Simulation summary

optB88-vdW//rev-vdW-DF2 predicts that the reaction CCH2CHC* → CCHCHC* + H* on Ir(211) (remark: the same calculation in rev-vdW-DF2 missed its lab check) has a forward activation barrier from the adsorbed reactant of 1.11 eV. r²SCAN+rVV10//rev-vdW-DF2 predicts that Mo(NH₂)Br₂* decomposition to Mo(NH)Br₂* + H* over Mo/N-terminated β-Mo₂N(001) (remark: the same calculation in rev-vdW-DF2 missed its lab check) has a forward activation barrier from the adsorbed reactant of 1.61 eV. rev-vdW-DF2 predicts that CH₃C(CH₃)N* → CH₃C(CH₂)N* + H* on W(110) (remark: this method missed its lab check) has a forward activation barrier from the adsorbed reactant of 0.57 eV. r²SCAN+rVV10//rev-vdW-DF2 gives the elementary step cyclo[C(CHCH)CCCHCH]* → cyclo[C(CHC)CCCHCH]* + H* on the Ru(101̄5) surface (remark: the same calculation in rev-vdW-DF2 missed its lab check) a forward activation barrier from the adsorbed reactant of 0.54 eV.